orthorhombic ScSbS3 [Pnma] | HSE06 | calculated band-gap energy 2.17 eV